DFT results

formula & space group & system & method & remark & result \\
\hline
ruthenium monoaluminide & Pm-3m & freestanding 0.44-nm-diameter nanowire oriented along the [111] direction, 6 atoms per unit cell, composition Al₃Ru₃ & r²SCAN & magnetic here, unlike the bulk, perhaps spuriously; another spin state competes; another spin state is nearly tied, and may conduct very differently & electronic density of states at the Fermi energy, N(E_F) 0.446 states/(eV atom) \\
CH₃CCH₃ adsorbed on the Al-terminated NiAl(100) surface & - & - & RPBE//rev-vdW-DF2 & the same calculation in rev-vdW-DF2 missed its lab check & reaction energy of formation from gaseous CH₄ and gaseous H₂ 2.47 eV \\
the reaction Si3H8* + Cl* → SiH3SiH2SiH2* + HCl* on Si-terminated NbSi2(10-12) precovered with 9.1 Cl per nm² & - & 1.53 nm² cell & RPBE//rev-vdW-DF2 & the surface itself rearranges; the layer rearranges into a lower form than its reference; the layer rearranges into a higher form than its reference, and a lower one may exist; the layer has a lower arrangement that the search missed; the barrier may be too high, as the path starts above the reactants' lowest state; the search may have missed a lower arrangement of the layer; may include a further rebuilding of the surface & reverse activation barrier from the separately adsorbed products 2.82 eV \\
amorphous In-Ga oxide (In:Ga = 3:1) & - & O atom (neighbours Ga at 1.85 Å (which has 4 O), Ga at 1.88 Å (5 O), In at 2.30 Å (6 O), In at 2.44 Å (6 O)), defect-free, quenched sample 8, 1 eV broadening, energy scale calibrated to ZnO's measured peak & LAK with a full core hole on r2SCAN geometries & not checked against measurements; a learned potential made the glass & σ_peak (O K-edge absorption, 1st of 4 peaks) 1.22 Mb; O K-edge XAS intensity at the top of peak 2 of 4 (as a cross section) 0.68 Mb; O K-edge XANES peak cross-section (peak 3 of 4) 0.82 Mb; cross section at the 4th of 4 maxima in the O K-edge XANES 0.38 Mb \\
beta-trisilicon tetranitride & P6₃/m & substitutional Ir impurity at the Si site (IrSi), charge -1, spin 1, about Cs symmetry, nucleus: Ir with 5 N at 1.94 to 2.51 Å, part of the defect and with the most spin & DD-PBE0 on HSE06 geometries & the ground state is unsure & net spin within the atom's Voronoi cell 1.213 electrons \\
non-crystalline In-Ga oxide of metal composition In:Ga = 1:1 & - & O atom (bonded to 2 In and 1 Ga; 3.08 Å from the defect) at interstitial H (charge +1; as a hydroxyl; nearest metals Ga at 2.4 Å, In at 2.6 Å, In at 2.6 Å, In at 2.7 Å and In at 2.9 Å) & r²SCAN & not checked against measurements; a learned potential made the glass; without the cell's charged background, about 0.2 eV higher per unit of positive charge; with the core hole its sign may differ & initial-state oxygen 1s core-electron binding energy minus its mean value in the film without defects -0.11 eV; initial-state O 1s core-level shift (CLS) from the same atom's binding energy in the pristine structure 0.07 eV \\
lead zirconate titanate 50/50 & R3m & substitutional Ru impurity at the Zr site (RuZr) & DD-RSH-CAM & less sure for a partly filled d or f shell; a charge may not be stable & (4+/2+) level relative to the valence band maximum 0.13 eV; (4+/2+) level's depth below the conduction band minimum 4.29 eV \\
non-crystalline In-Zn oxide of metal composition In:Zn = 5:1 & - & O atom (bonded to 4 In; 3.23 Å from the defect) at interstitial H (charge +1; as a hydroxyl; nearest metals In at 2.6 Å, In at 2.8 Å, In at 2.9 Å, In at 2.9 Å and In at 3.1 Å) & LAK on r2SCAN geometries & such values missed their lab check; a learned potential made the glass & ¹⁷O C_Q 1.84 MHz \\
formation of Mo(CO)₃* and C₆H₆* from Mo(C₆H₆)(CO)₃* on molybdenum (110) precovered with CO at an areal density of 9.1 × 10¹⁴ cm⁻² & - & lateral cell area: 1.75 nm² & harmonic transition-state theory on rev-vdW-DF2 & this method missed its lab check on clean surfaces' barriers; only an estimate, as no saddle converged; may be too fast, as any rise to the separated fragments isn't counted & log10 of the forward rate constant in s⁻¹ at 200 °C -45.7; log10 of the forward rate constant in s⁻¹ at 300 °C -35.4; log10 of the forward rate constant in s⁻¹ at 400 °C -28.2; log10 of the reactive sticking coefficient at 300 °C, neglecting site blocking by the layer -15.1 \\
3R-molybdenum(IV) sulfide & R3m & substitutional Pt impurity at the Mo site (PtMo), atoms exchanged with reservoirs of the pure elements & HSE & a hybrid suits this metal reservoir poorly; not checked against measurements & formation energy ΔE_f with the Fermi level at the center of the bandgap 4.86 eV; lowest-formation-energy charge state at midgap -1 e; defect formation energy at the valence band maximum (q = 0) 4.98 eV; defect formation energy at the valence band maximum (q = -1) 5.51 eV; defect formation energy at the valence band maximum (q = -2) 6.61 eV \\
cubic boron monoarsenide & F-43m & substitutional Cr impurity at the B site (CrB), net spin moment: 3 μB for charge 0, 4 μB for charge -1 & HISS & such values missed their lab check & emission bandwidth at 0 K for electron capture by a center of charge 0 0.12 eV; luminescence band width at 0 K for capture of a hole by the defect with charge -1 0.12 eV \\
gas-phase ion-pair formation e⁻ + Nb(SiMe3)Cl4 → Nb(SiMe3)Cl3⁺ + Cl⁻ + e⁻ & - & - & r2SCAN-D4//ωB97X-D3(BJ) & not checked against measurements; a ground state's spin is unsure & reaction threshold energy from thermochemistry at 0 K 6.95 eV \\
osmium & P6₃/mmc & vanadium diffusion by exchange with a vacancy, replacing osmium, with an osmium-site vacancy as its partner & r²SCAN & - & Q_B(V, TS) from Bader charge analysis 1.23 e; m_V at the TS 0 Bohr magnetons; transition-state relaxation volume -2.1 Å^3; shortest V–Os separation in the transition-state geometry 2.40 Å \\
cobalt disilicide & Fm-3m & (111) cleavage through a layer of interstitial B, CaF2-type structure, B areal density 2.05 nm⁻² or 1 per 4 in-plane primitive cells, neutral supercell, cut between layers spaced 1.53 Å, Si outermost on both faces & r²SCAN & - & unrelaxed cleavage energy at full separation 3.194 J m-2 \\
the gas-phase ligand exchange MoO2Cl2 + In(CH3)3 → MoO2(CH3)Cl + In(CH3)2Cl & - & - & PBE0-D3(BJ)//ωB97X-D3(BJ) & not checked against measurements & molar reaction enthalpy Δ_rH at T = 298 K -43.4 kJ mol⁻¹ \\
non-crystalline Ga-Zn oxide of metal composition Ga:Zn = 1:2 & - & Ga atom (bonded to 4 O; to 5 O without the defect; 2.37 Å from the defect) at an O vacancy holding one H (charge +1; as H on metal; the missing O was bonded to 2 Ga and 1 Zn; nearest metals Ga at 2.1 Å, Zn at 2.3 Å, Ga at 2.4 Å, Ga at 3.0 Å and Zn at 3.2 Å) & r²SCAN & not checked against measurements; a learned potential made the glass; includes a lasting rearrangement of the glass; without the cell's charged background, about 0.2 eV higher per unit of positive charge; with the core hole its sign may differ & initial-state gallium 1s core-electron binding energy minus its mean value in the film without defects 0.63 eV; initial-state Ga 1s core-level shift (CLS) from the same atom's binding energy in the pristine structure 0.52 eV \\
gas-phase addition W((CH3)3CN)2(N(CH3)2)2 + H2 → WH((CH3)3CNH)((CH3)3CN)(N(CH3)2)2 & - & - & PBE0-D3(BJ)//ωB97X-D3(BJ) & not checked against measurements & molar reaction enthalpy Δ_rH at T = 298 K 17.7 kJ mol⁻¹ \\
third transition state in the aqueous cleavage of the Ge-Ge bond of Ge(GeH3)(OH)2-GeH3 (a cluster model of germanium) by HF & - & 6 further explicit waters, etchant at 1 mol/L, associative path; at this point: H transfer & ωB97M-V/SMD//B3LYP-D4 & - & IAO charge on the central Ge atom 1.39 e; charge of the departing Ge atom in the intrinsic atomic orbital basis -0.20 e \\
zirconium orthosilicate & I4₁/amd & missing Zr atom (VZr), charge -1, spin 1/2, about C1 symmetry, nucleus: Zr with 8 O at 2.11 to 2.29 Å, 4.22 Å from the atom with the most spin & DD-PBE0 on HSE06 geometries & this charge is never the stable one; the state is in doubt; the isotropic part lacks core polarization & Zr-91 spin-dipolar hyperfine constant A_dip (A∥ = A_iso + 2A_dip) -0.13 MHz \\
bixbyite indium sesquioxide & - & Ni at an interstitial site (Niᵢ), in the most stable geometry along its diffusion pathway & GGA-PBEsol & not checked against measurements & ΔV_rel (q = +2, E_F = E_V) 6.9 Å^3; relaxation volume in charge state +2 with the Fermi level at the conduction band minimum 17.5 Å^3 \\
the reaction CH3CH2OH* → CH3CH2O* + H* on Ru(0001) precovered with 9.8 O per nm² & - & 1.02 nm² cell & optB88-vdW//rev-vdW-DF2 & the same calculation in rev-vdW-DF2 missed its lab check on clean surfaces' barriers & forward activation barrier from the adsorbed reactant 1.28 eV; reverse activation barrier from the separately adsorbed products 0.83 eV; transition-state energy relative to that on the clean surface, both referenced to the gas phase 0.14 eV \\
gold & Fm-3m & suspended (111)-oriented film, 0.71 nm in thickness,, slab of 3 atomic layers, ordered F adlayer (6.8 atoms/nm²) on the top surface & RPBE on rescaled r2SCAN geometries & this method missed its lab check on elements' work functions & mean work function φ (upper and lower surfaces) 6.09 eV \\
V_Ga near the interface of pseudomorphic Al₀.₅Ga₀.₅N on GaN(0001) & - & 1.0 Å into GaN from interface 1, Ga-face GaN (0001) / Al₀.₅Ga₀.₅N, 4-fold N coordination & r²SCAN & one site in one model; the same calculation in HSE06 missed its lab check & thermodynamic charge-state transition energy (0/-1) from the valence band top of GaN 0.91 eV; thermodynamic charge-state transition energy (-1/-2) from the valence band top of GaN 1.33 eV; thermodynamic charge-state transition energy (-2/-3) from the valence band top of GaN 1.73 eV \\
zinc(II) oxide & - & Cu–Na defect pair (CuZn–NaZn), energetically preferred configuration in each charge state & HSE & not checked against measurements & (0/-1) charge transition level above the VBM at -1.5% hydrostatic volume change 0.695 eV; (0/-1) charge transition level above the VBM at +1.5% hydrostatic volume change 0.695 eV; CTL (0/-1) referenced to the valence band edge, -2% in-plane biaxial strain on (001) 0.698 eV; CTL (0/-1) referenced to the valence band edge, +2% in-plane biaxial strain on (001) 0.697 eV; ε(0/-1) − E_VBM for the lowest-energy orientation under [100] uniaxial stress at -1% strain 0.688 eV; ε(0/-1) − E_VBM for the lowest-energy orientation under [100] uniaxial stress at +1% strain 0.683 eV \\
interstitial O at the coherent interface of C54 TiSi2(001) with O-terminated α-quartz SiO2(0001) & - & one solute atom per 0.59 nm², matched at 1:1 surface cells, rotated by 0.1°, SiO2 strained by -2.9% and -3.4%, with a the shortest axis and c the longest & r²SCAN & this method missed its lab check; an idealized interface, with no sites tried inside the SiO2; the fracture surfaces are metastable; the host has moments that may be an artifact; the conductor would break within itself first; the bare oxygen-rich face may have a lower form & change in ideal work of separation per segregant atom, Rice-Wang thermodynamic model, segregant on the TiSi₂ fracture surface (negative if embrittling) -1.25 eV; change in ideal work of separation per unit area on solute segregation, solute remaining on the TiSi₂ surface -0.34 J m-2 \\
germanium & - & In–S defect pair (InGe–SGe), at the measured lattice, charge 0, spin 1/2, about C3v symmetry, nucleus: Ge with 4 Ge at 2.45 Å, 6.1 Å from the atom with the most spin, mean of 6 alike & HSE & the cell is far too small for this state; sensitive to the k-mesh & net spin within the atom's Voronoi cell 0.013 electrons; s-orbital spin population in the atom's PAW sphere 0.005 electrons; p-orbital spin population in the atom's PAW sphere 0.003 electrons \\
α-AlF₃(01-12) at the hexacoordinated surface site & - & reaction Al* + 3 F* + 3 Hhfac(g) → Al vacancy + Al(hfac)3(g) + 3 HF(g) at a top Al atom (originally bonded to 6 F), A = 1.92 nm² per surface cell & HSE06-D3(BJ)//r2SCAN+rVV10 & r2SCAN+rVV10 missed its lab check on which materials etch & net reaction energy per atom removed 3.84 eV \\
amorphous Hf2Si2O5N2 & - & one N2 molecule & rev-vdW-DF2 on r2SCAN+rVV10 geometries & not checked against measurements; a learned potential made the glass; for the intact gas, which may also react with the glass; in some cells the barrier is only a lower bound for its path, or the gas is partly an ion, which semilocal DFT favours & median activation energy of permeability for 5 model cells (peak of the lowest-barrier path across the glass, gas-phase reference) 2.81 eV; median percolation barrier for diffusion through 5 glass cells, each measured from its deepest site 2.63 eV \\
isolated slab with 6 metal-atom layers built from bulk ferroelectric Pca21 ZrO₂ in the (100) orientation & - & polar axis c, bare 1×2 supercell (51 Å²), 1 Al_Zr and 1 F_O in the outermost cation layer & r2SCAN+rVV10 & not checked against measurements; the doped film is only metastable & layer-resolved mean bond-vector change on doping, cation layer 1 from the dopant side 0.36 Å; layer-resolved mean bond-vector change on doping, cation layer 2 from the dopant side 0.20 Å; layer-resolved mean bond-vector change on doping, cation layer 3 from the dopant side 0.08 Å; layer-resolved mean bond-vector change on doping, cation layer 4 from the dopant side 0.04 Å; layer-resolved mean bond-vector change on doping, cation layer 5 from the dopant side 0.02 Å; layer-resolved mean bond-vector change on doping, cation layer 6 from the dopant side 0.01 Å \\
the transition state of the gas-phase ligand exchange Pt(CH3)2(cod) + SiH3N(CH3)2 → Pt(N(CH3)2)(CH3)(cod) + SiH3CH3 & - & singlet path; cod: 1,5-cyclooctadiene & ωB97X-D3(BJ) & - & length of the developing silicon–carbon bond 2.12 Å; Si–C Mayer bond order (forming bond) 0.70 \\
TMS-functionalized amorphous SiO₂ with 2.1 O-TMS groups/nm² and 2.1 OH groups/nm² & - & etch step (*O)3Si(OH) + HCl(g) → (*O)3SiCl + H2O(g) (HCl replacing OH), four-coordinate Si site, Si-O = 1.60/1.61/1.62/1.65 Å in the initial state, 1.62 Å bond dissociates, 1.45 nm² periodic cell & transition-state theory on HSE06-D3(BJ)//r2SCAN+rVV10 with a ωB97M-V cluster correction & r2SCAN+rVV10 missed its lab check on barriers; one patch of a glass that a learned potential made; one site of one small amorphous model & log base 10 of the number of barrier crossings per second per open site from the gas at 25 °C and 1 Torr -17.2; log base 10 of the number of barrier crossings per second per open site from the gas at 250 °C and 1 Torr -8.9; log base 10 of the number of barrier crossings per second per open site from the gas at 600 °C and 1 Torr -4.4; log10(k/s⁻¹) for barrier crossing from the adsorbed state at 25 °C -10.9; log10(k/s⁻¹) for barrier crossing from the adsorbed state at 250 °C -1.0 \\
one Mo adatom on surface-alloyed Cu(111) (top-layer atomic ratio Mo:Cu = 1:3) & - & - & transition-state theory on RPBE with PBEsol's prefactor & not checked against measurements; functionals disagree on its spin; the added element's arrangement is assumed & Γ_hop per path in the easiest direction at 25 °C 0.024 s⁻¹; Γ_hop per path in the easiest direction at 100 °C 18 s⁻¹; Γ_hop per path in the easiest direction at 250 °C 34000 s⁻¹; Γ_hop per path in the easiest direction at 400 °C 2.2e+06 s⁻¹ \\